Computed values

Within SCAN, MgZnGa4Se6Te2 [C2] (remark: doubtful: it includes the strain energy of another functional's geometry) is found to have a ΔE_mix vs. C2 MgGa2Se3Te and C2 ZnGa2Se3Te of 18.82 meV atom⁻¹.